{"formula": "tetragonal KLaSn2O6", "sg": "P4/mmm, #123", "case": "+2.4% [100] uniaxial strain", "xc": "vdW-DF-cx", "electron effective mass m* [m_0]": 0.16}